First-principles data

Calculations on a t-HfO₂ (001) slab in vacuum (P42/nmc, 6 cation layers) (indexed on a 3.6 × 3.6 × 5.2 Å cell, with 2 × (O replaced by 2 F) on each face per 25 Å² cell) with r2SCAN+rVV10 (remark: not checked against measurements; it may have no barrier to the lower form; only metastable) yield a cation interlayer distance d_1,2, counted from the surface and averaged over the two sides of the slab of 2.763 angstrom, a cation interlayer distance d_2,3, counted from the surface and averaged over the two sides of the slab of 2.529 angstrom and a cation interlayer distance d_3,4, counted from the surface and averaged over the two sides of the slab of 2.535 angstrom.

Calculations on SiClF on the Ni/Si-terminated NiSi(010) surface (b < a < c setting) with optB88-vdW//rev-vdW-DF2 (remark: the same calculation in rev-vdW-DF2 missed its lab check) yield a formation energy (gas-phase reference states: HF, SiH₄, HCl, H₂) of -3.16 eV.

Calculations on CH₃CHC(ads) → CH₂CHC(ads) + H(ads) on the Mo(110) surface with harmonic transition-state theory on RPBE//rev-vdW-DF2 yield a 200 °C forward rate constant, log10(k/s⁻¹) of 8.7, a 300 °C forward rate constant, log10(k/s⁻¹) of 9.4, a 400 °C forward rate constant, log10(k/s⁻¹) of 9.9 and a log₁₀(k_−1/s⁻¹), reverse step, per site with θ = 1 for each reacting adsorbate, T = 300 °C of 6.3.

With scalar-relativistic r2SCAN, we obtain for an isolated pair of neutral Zn and La atoms (lowest electronic state found, positive if the La end is positive) an electric dipole moment at an internuclear distance of 0.7 Å of 2.19 D, an electric dipole moment at an internuclear distance of 0.8 Å of 1.96 D, an electric dipole moment at an internuclear distance of 0.9 Å of 2.85 D, an electric dipole moment at an internuclear distance of 1 Å of 3.95 D, an electric dipole moment at an internuclear distance of 1.1 Å of 4.93 D and an electric dipole moment at an internuclear distance of 1.2 Å of 5.68 D.